Compound, Space group, Theory, VBM depth below vacuum [eV]
(010)-oriented InMg₂SbTe₂ surface, "Pmn2₁, #31", r²SCAN+rVV10, 5.13
(010)-oriented PdAg₂O₃ surface, "Cm, #8", r²SCAN, 5.37